First-principles data

1. WPd3 (Pmmn, No. 59): r²SCAN imaginary dielectric function ε2 (interband only) at 3 eV 29, imaginary dielectric function ε2 (interband only) at 5 eV 7.6
2. CaPd4Au8 (I4/mmm, No. 139): r²SCAN imaginary dielectric function ε2 (interband only) at 3 eV 11, imaginary dielectric function ε2 (interband only) at 5 eV 4.6
3. CaNi2Zn3 (P6/mmm, No. 191): r²SCAN imaginary dielectric function ε2 (interband only) at 3 eV 10, imaginary dielectric function ε2 (interband only) at 5 eV 4.2
4. Sc2PtGe2 (P4/mbm, No. 127): r²SCAN imaginary dielectric function ε2 (interband only) at 0.5 eV 42, imaginary dielectric function ε2 (interband only) at 0.75 eV 21, imaginary dielectric function ε2 (interband only) at 1 eV 19, imaginary dielectric function ε2 (interband only) at 1.25 eV 22, imaginary dielectric function ε2 (interband only) at 1.5 eV 19, imaginary dielectric function ε2 (interband only) at 2 eV 15
5. YCu4Ge2 (P42/mnm, No. 136): r²SCAN imaginary dielectric function ε2 (interband only) at 0.5 eV 65, imaginary dielectric function ε2 (interband only) at 0.75 eV 50, imaginary dielectric function ε2 (interband only) at 1 eV 35, imaginary dielectric function ε2 (interband only) at 1.25 eV 30, imaginary dielectric function ε2 (interband only) at 1.5 eV 23, imaginary dielectric function ε2 (interband only) at 2 eV 16
6. CoIn (P6/mmm, No. 191): r²SCAN imaginary dielectric function ε2 (interband only) at 3 eV 9.4, imaginary dielectric function ε2 (interband only) at 5 eV 9.9
7. Hf4GeN2 (Cmcm, No. 63): r²SCAN imaginary dielectric function ε2 (interband only) at 3 eV 11, imaginary dielectric function ε2 (interband only) at 5 eV 7.9
8. YMg11Ag (C2/m): r²SCAN imaginary dielectric function ε2 (interband only) at 3 eV 6.6, imaginary dielectric function ε2 (interband only) at 5 eV 1.4
9. Ni2SeS (Cmm2, No. 35): r²SCAN imaginary dielectric function ε2 (interband only) at 3 eV 4.3, imaginary dielectric function ε2 (interband only) at 5 eV 3.5
10. Zr5PdIn4 (P4/mmm, No. 123): r²SCAN imaginary dielectric function ε2 (interband only) at 0.5 eV 62, imaginary dielectric function ε2 (interband only) at 0.75 eV 40, imaginary dielectric function ε2 (interband only) at 1 eV 31, imaginary dielectric function ε2 (interband only) at 1.25 eV 22, imaginary dielectric function ε2 (interband only) at 1.5 eV 17, imaginary dielectric function ε2 (interband only) at 2 eV 16
11. RhPtCu (P3m1, No. 156): r²SCAN imaginary dielectric function ε2 (interband only) at 0.5 eV 171, imaginary dielectric function ε2 (interband only) at 0.75 eV 87, imaginary dielectric function ε2 (interband only) at 1 eV 58, imaginary dielectric function ε2 (interband only) at 1.25 eV 38, imaginary dielectric function ε2 (interband only) at 1.5 eV 31, imaginary dielectric function ε2 (interband only) at 2 eV 22
12. MgIn12Bi6 (R-3m, No. 166): r2SCAN+rVV10 imaginary dielectric function ε2 (interband only) at 3 eV 12, imaginary dielectric function ε2 (interband only) at 5 eV 2.6
13. Mg2PdAl6 (P-3m1, No. 164): r²SCAN imaginary dielectric function ε2 (interband only) at 0.5 eV 86, imaginary dielectric function ε2 (interband only) at 0.75 eV 67, imaginary dielectric function ε2 (interband only) at 1 eV 63, imaginary dielectric function ε2 (interband only) at 1.25 eV 44, imaginary dielectric function ε2 (interband only) at 1.5 eV 40, imaginary dielectric function ε2 (interband only) at 2 eV 28
14. CeYbSe3 (Cmcm, No. 63): r2SCAN+rVV10 imaginary dielectric function ε2 (interband only) at 0.5 eV 8.5, imaginary dielectric function ε2 (interband only) at 0.75 eV 3.7, imaginary dielectric function ε2 (interband only) at 1 eV 2.8, imaginary dielectric function ε2 (interband only) at 1.25 eV 3.2, imaginary dielectric function ε2 (interband only) at 1.5 eV 2.8, imaginary dielectric function ε2 (interband only) at 2 eV 4.9
15. Sc3PtAuIn3 (P-6, No. 174): r²SCAN imaginary dielectric function ε2 (interband only) at 0.5 eV 39, imaginary dielectric function ε2 (interband only) at 0.75 eV 45, imaginary dielectric function ε2 (interband only) at 1 eV 46, imaginary dielectric function ε2 (interband only) at 1.25 eV 36, imaginary dielectric function ε2 (interband only) at 1.5 eV 27, imaginary dielectric function ε2 (interband only) at 2 eV 19
16. Ca2CoPdN (P4/mmm, No. 123): r²SCAN imaginary dielectric function ε2 (interband only) at 3 eV 9.6, imaginary dielectric function ε2 (interband only) at 5 eV 3.3
17. ScZrIr (Pnma, No. 62): r²SCAN imaginary dielectric function ε2 (interband only) at 0.5 eV 53, imaginary dielectric function ε2 (interband only) at 0.75 eV 29, imaginary dielectric function ε2 (interband only) at 1 eV 23, imaginary dielectric function ε2 (interband only) at 1.25 eV 21, imaginary dielectric function ε2 (interband only) at 1.5 eV 20, imaginary dielectric function ε2 (interband only) at 2 eV 17
18. La2Ni2Ga (Immm): r²SCAN imaginary dielectric function ε2 (interband only) at 0.5 eV 54, imaginary dielectric function ε2 (interband only) at 0.75 eV 48, imaginary dielectric function ε2 (interband only) at 1 eV 38, imaginary dielectric function ε2 (interband only) at 1.25 eV 32, imaginary dielectric function ε2 (interband only) at 1.5 eV 29, imaginary dielectric function ε2 (interband only) at 2 eV 25
19. Co3Pt (C2/m): r²SCAN imaginary dielectric function ε2 (interband only) at 3 eV 15, imaginary dielectric function ε2 (interband only) at 5 eV 5.9
20. La2RhCu3As4 (P-4m2, No. 115): r²SCAN imaginary dielectric function ε2 (interband only) at 3 eV 12, imaginary dielectric function ε2 (interband only) at 5 eV 8.3
21. BaY2Zn6 (P6/mmm, No. 191): r²SCAN imaginary dielectric function ε2 (interband only) at 0.5 eV 82, imaginary dielectric function ε2 (interband only) at 0.75 eV 52, imaginary dielectric function ε2 (interband only) at 1 eV 39, imaginary dielectric function ε2 (interband only) at 1.25 eV 24, imaginary dielectric function ε2 (interband only) at 1.5 eV 16, imaginary dielectric function ε2 (interband only) at 2 eV 9.4
22. ScV4Mn5 (P4/mmm, No. 123): r²SCAN imaginary dielectric function ε2 (interband only) at 0.5 eV 40, imaginary dielectric function ε2 (interband only) at 0.75 eV 31, imaginary dielectric function ε2 (interband only) at 1 eV 28, imaginary dielectric function ε2 (interband only) at 1.25 eV 21, imaginary dielectric function ε2 (interband only) at 1.5 eV 19, imaginary dielectric function ε2 (interband only) at 2 eV 16
23. Pd2SnGe (Pmc21, No. 26): r²SCAN imaginary dielectric function ε2 (interband only) at 0.5 eV 61, imaginary dielectric function ε2 (interband only) at 0.75 eV 39, imaginary dielectric function ε2 (interband only) at 1 eV 34, imaginary dielectric function ε2 (interband only) at 1.25 eV 27, imaginary dielectric function ε2 (interband only) at 1.5 eV 24, imaginary dielectric function ε2 (interband only) at 2 eV 25
24. Ta2MoB2 (P4/mbm, No. 127): r²SCAN imaginary dielectric function ε2 (interband only) at 0.5 eV 46, imaginary dielectric function ε2 (interband only) at 0.75 eV 43, imaginary dielectric function ε2 (interband only) at 1 eV 46, imaginary dielectric function ε2 (interband only) at 1.25 eV 41, imaginary dielectric function ε2 (interband only) at 1.5 eV 32, imaginary dielectric function ε2 (interband only) at 2 eV 24